DFT-r2SCAN gives KNaSeO3 (P-3m1) a DOS effective mass md* of the conduction band of 1.9 mₑ, an electron effective density of states (Nc) at 300 K of 6.4e+19 cm⁻³, a ΔE to next CB of 0.91 eV, a hole mass of 6.4 mₑ, a hole DOS mass mdh of 13 mₑ and a Nv at 300 K of 1.2e+21 cm⁻³.

r2SCAN+rVV10 gives ordered BaSb₀.₅As₀.₅ (No. 8) an interband ε2 at 3 eV of 8.0 and an interband ε2 at 5 eV of 7.3.

r2SCAN+rVV10 predicts that NpCa₂Cs₃S₆ (No. 12) has a Np–S nearest-neighbor distance of 2.64 Å, a Ca–S nearest-neighbor distance of 2.85 Å and a Cs–S nearest-neighbor distance of 3.42 Å.

r2SCAN+U+rVV10 gives WCs₂Br₄F₂ (No. 12) a Vzz at the Br nucleus of 28.5 ×10²¹ V/m², an EFG asymmetry parameter η at the Br site of 0.07, an absolute value of the nuclear quadrupole coupling constant of bromine of 213 MHz, a highest pure quadrupole resonance frequency of bromine of 107 MHz, a Vzz at the F nucleus of 7.42 ×10²¹ V/m² and an EFG asymmetry parameter η at the F site of 0.83.

GW (G0W0 from r2SCAN) predicts that ordered AgBSe₁.₅S₀.₅ (No. 5) has a computed band gap of 2.78 eV.

r2SCAN+rVV10 gives ordered La₃IrSe₀.₅S₁.₅ (No. 12) a ΔHf of -1.84 eV/atom.

r2SCAN shifted to the HSE06 gap gives ReBa₂RbO₆ (No. 14) an E_onset (direct absorption, α = 1/μm) of 3.80 eV, a computed onset energy in excess of the band gap Eg of 0.33 eV, an E_onset (direct absorption, α = 10/μm) of 4.13 eV, an α_direct at λ = 589 nm of 0.00 per μm and a theoretical maximum power conversion efficiency of a 0.5 μm thick solar cell from direct absorption of 0.3 %.

DFT-r2SCAN predicts that CuAgAl (P21/m) has a g(EF) of 0.27 per eV per atom.

DFT-r2SCAN predicts that ordered CoRh₂Ga₀.₅Al₀.₅ (No. 123) has a g(EF) of 0.31 per eV per atom.

DFT-r2SCAN predicts that Sn₃NbHf₄ (No. 140) has a Vzz at the Hf nucleus of -3.33 ×10²¹ V/m², an EFG asymmetry parameter η at the Hf site of 0.58, an absolute value of the nuclear quadrupole coupling constant of hafnium of 271 MHz, a highest pure quadrupole resonance frequency of hafnium of 56.1 MHz, a Vzz at the Nb nucleus of -5.25 ×10²¹ V/m² and an EFG asymmetry parameter η at the Nb site of 0.00.

DFT-r2SCAN predicts that Y12Fe6Sb (Im-3) has a mean atomic volume of 25.1 A^3/atom.

DFT-r2SCAN gives CuNd₂Ge₂O₈ (No. 8) a mean atomic volume of 12.9 A^3/atom.

r2SCAN+rVV10 gives NbN2F5 (Imm2) an electron effective mass of 5.10 mₑ.

DFT-r2SCAN predicts that In₂Pd₄Ba₃ (No. 12) has a Pd–In nearest-neighbor distance of 2.75 Å and a Ba–Pd nearest-neighbor distance of 3.16 Å.

DFT-r2SCAN predicts that Sc3TiNb3N8 (R-3m) has a bulk modulus B of 246 GPa.

DFT-r2SCAN gives PdMgSi (No. 14) a ΔHf of -0.55 eV/atom.

DFT-r2SCAN gives GaAu₅Cu₂ (No. 139) an intraband plasma frequency of 6.69 eV, a Fermi-surface rms average of vF of 9.55 ×10⁵ m/s, a bulk resistivity × electron mean free path of 11.1 ×10⁻¹⁶ Ω m², a ħω_p,min of 6.53 eV, a largest intraband plasma frequency of 6.99 eV and a product of bulk resistivity and mean free path (ρ0λ) along the optimal axis of 10.3 ×10⁻¹⁶ Ω m².

DFT-r2SCAN gives Mg3CrTa3N8 (R-3m) an electron effective mass of 0.52 mₑ.

r2SCAN+rVV10 predicts that Sc4Bi3Sb (P2/c) has a Vzz at the Sb nucleus of -0.06 ×10²¹ V/m², an EFG asymmetry parameter η at the Sb site of 1, an absolute value of the nuclear quadrupole coupling constant of antimony of 0.839 MHz and a highest pure quadrupole resonance frequency of antimony of 0.222 MHz.

DFT-r2SCAN predicts that Ti₂Sr₅N₆ (No. 15) has a ΔHf of -1.27 eV/atom.

DFT-r2SCAN predicts that In₂Ag₃Ba (No. 191) has a CIELAB lightness L* of 86, a CIELAB red-green coordinate a* of -2, a b* (CIELAB color) of 6 and a C* of 6.

DFT-r2SCAN predicts that Rh2PdZn3 (Cmmm) has a ρλ product along the least favorable axis of 11.9 ×10⁻¹⁶ Ω m².

DFT-r2SCAN predicts that Pt₆MgSc (No. 123) has an optical reflectivity R at 450 nm of 71 %, an optical reflectivity R at 550 nm of 57 %, an optical reflectivity R at 633 nm of 52 % and an optical reflectivity R at 650 nm of 53 %.

DFT-r2SCAN gives PtRhLa₂P₂ (No. 187) a Fermi-level DOS projected onto La 5d orbitals (per eV per La atom) of 0.22, a Fermi-level DOS projected onto La 4f orbitals (per eV per La atom) of 0.048, a Fermi-level DOS projected onto Rh 4d orbitals (per eV per Rh atom) of 0.34, a Fermi-level DOS projected onto Pt 5d orbitals (per eV per Pt atom) of 0.16 and a Fermi-level DOS projected onto P 3p orbitals (per eV per P atom) of 0.21.

DFT-r2SCAN gives CuPd₃Sr₂Ge₄ (No. 115) a volume-normalized absorption cross section of a small nanosphere in water (400–700 nm) of 36 μm²/μm³ and a volume-normalized absorption cross section of a small nanosphere in water (700–1350 nm) of 4.5 μm²/μm³.

r2SCAN+U gives SnEuBr₄ (No. 166) an average spin moment ms per Eu site including the moments it induces of 6.97 μB.

DFT-r2SCAN predicts that C₁₁H₁₆Cl₄ (No. 4) has a r2SCAN gap without SOC of 3.72 eV.

DFT-r2SCAN predicts that La2Mg7 (R-3m) has a volume-normalized absorption cross section of a small nanosphere in water (400–700 nm) of 20 μm²/μm³ and a volume-normalized absorption cross section of a small nanosphere in water (700–1350 nm) of 4.5 μm²/μm³.

DFT-r2SCAN predicts that Hf2PdPtSn2 (Pm) has a me* (19° from a*) of 0.51 mₑ, a conduction-band effective mass along b of 0.82 mₑ and a conduction-band effective mass at 19° from the c axis of 0.85 mₑ.

DFT-HSE06 predicts that RhMgNaH₆ (No. 216) has a computed minimum direct energy gap of 5.02 eV and a computed band gap in the presence of spin-orbit coupling of 3.99 eV.

DFT-r2SCAN gives PdNi₃Fe (No. 2) an intraband plasma frequency of 5.57 eV, a Fermi-surface rms average of vF of 4.59 ×10⁵ m/s, a bulk resistivity × electron mean free path of 10.6 ×10⁻¹⁶ Ω m², a ħω_p,min of 5.37 eV, a largest intraband plasma frequency of 5.78 eV and a product of bulk resistivity and mean free path (ρ0λ) along the optimal axis of 9.07 ×10⁻¹⁶ Ω m².

DFT-r2SCAN gives CuTbSrSe₃ (No. 63) (remark: 4f levels left out) an energy above the ground-state hull of 0.0 meV per atom and a volumetric mass density of 6.15 g/cm3.